DFT results

1. In3AlP2Bi2 in P1: GGA-PBEsol cell volume per atom 29.5 Å³ per atom
2. Ti5IrGa2 in I4/mmm: vdW-DF-C09 cell volume per atom 15.2 Å³ per atom
3. Mo2ReSSe5 in Cm: r2SCAN+D3(BJ) cell volume per atom 19.8 Å³ per atom
4. RhAlCu2 in Pmm2: PET-OMAD-S (machine-learned potential) cell volume per atom 12.7 Å³ per atom